formula  theory  remark  reaction energy E<sub>rxn</sub>, non-interacting separate adsorbates [eV]
decomposition of surface-bound CH<sub>3</sub>N(CH<sub>3</sub>)CH<sub>2</sub>C(CH<sub>2</sub>)O to surface-bound CH<sub>3</sub>N(CH<sub>2</sub>)CH<sub>2</sub>C(CH<sub>2</sub>)O and hydrogen adatom on Cu(111)  optB88-vdW//rev-vdW-DF2  not checked against measurements  0.80
decomposition of surface-bound CCH<sub>2</sub>CH<sub>2</sub>CCCH<sub>2</sub>CHC to surface-bound CCH<sub>2</sub>CH<sub>2</sub>CCCHCHC and hydrogen adatom on Ir(111)  optB88-vdW//rev-vdW-DF2  not checked against measurements  0.02